Computed values

NbSbV2 (Cmcm, no. 63) by r2SCAN => volume 17.1 Å³ per atom
BaCuZn2 (Cmcm, no. 63) by rSCAN => volume 22.8 Å³ per atom
ZrMoSn2S8 (C2/m), +2.4% uniaxial strain along [100] by PET-MAD-S 1.6 (machine-learned potential) => volume 23.6 Å³ per atom
Al2B3Ga2P7 (R3m, no. 160) by r2SCAN => volume 16.5 Å³ per atom
CdMgSi4Y6 (P4/mmm, no. 123) by HSE12 => volume 23.3 Å³ per atom
BaSe3Sm2 (P-3m1, no. 164) by PBEsol => volume 28.9 Å³ per atom
AlCaGaPd5 (I4mm, no. 107) by PET-OMat-S (machine-learned potential) => volume 16.2 Å³ per atom
Al4Cu2Ir (Cmmm, no. 65) by r2SCAN => volume 14.3 Å³ per atom
BaCr3O4 (Cmmm, no. 65) by PBEsol (remark: not the ground state) => volume 15.3 Å³ per atom
HfZr (P-6m2, no. 187), +1% biaxial strain in the (0001) plane by rSCAN => volume 23.1 Å³ per atom
Ga7P2As3Sb2 (Cm) by PBEsol => volume 23.4 Å³ per atom
Al5Zn (Pmma) by PBEsol => volume 16.0 Å³ per atom